DFT results

Crystal; System; Method; Remark; Result
Mo (bcc) sigma-5 (310)[001] symmetric tilt boundary containing Rh; most favorable interstitial site, 1 solute per 0.78 nm² of boundary; r2SCAN; this method missed its lab check; segregation energy from a substitutional site in bulk Mo (negative if bound) 0.56 eV
Co at the Mo(110)/TiN(111) coincidence interface with N-terminated TiN; interfacial solute density of one atom per 0.98 nm², 14:13 surface cells in coincidence at 0.8°, TiN side strained by 0.2% and -2.7%; RPBE; "not checked against measurements; an idealized interface, with no sites tried inside the TiN"; segregation energy from a substitutional site in bulk Mo (negative if bound) (most stable site) -0.35 eV